| compound | symmetry | method | remark | mean electron mass [m_e] |
|---|---|---|---|---|
| orthorhombic Al$_2$InN$_6$Sc$_3$ | Amm2 | DFT-PBEsol | doubtful | 0.30 |